InAl3PAs3 (P3m1), sulfur incorporated on the phosphorus sublattice (next to 3 Al and 1 In), sublattice concentration 1/6 | PBEsol | substitution energy E_sub 0.34 eV
SrCa2Ga2 (P4/mbm), (100) face, t_film = 12.3 Å | r2SCAN (remark: doubtful: it includes the strain energy of another functional's geometry) | γ_surf 0.69 J/m^2
SrRuSi2, (010)-cut slab, thickness ≈ 8 Å, indices referred to the ordered cell, Co substituted for the outermost Ru | r2SCAN | vacuum work function 3.28 eV
PVS4 (P-1) | N12 | electronic density of states near the Fermi level (within about 0.4 eV) 0.395 states/eV per atom | highest spin magnetic moment among all atomic sites 1.068 Bohr magnetons
AgNCO (P21/m), sheet, 3 layers | HISS | ionization potential 8.71 eV
Mo3Ag (Cmmm), (010) face, t_film = 4.3 Å | r2SCAN | electronic density of states near the Fermi level (within about 0.2 eV) 0.787 states/eV per atom
La2WO6 (Pmn21), (010) face, t_film = 8.8 Å | PBEsol | γ_surf 0.61 J/m^2
Co5Pt7 (Cm), neutral antisite platinum on the cobalt sublattice (site 3 of 5), supercell size: 36 atoms | EV93 | electronic density of states near the Fermi level (within about 0.4 eV) 1.008 states/eV per atom | spin polarization near EF -45.22 % | cell spin magnetic moment 33.12 Bohr magnetons | highest spin magnetic moment among all atomic sites 1.952 Bohr magnetons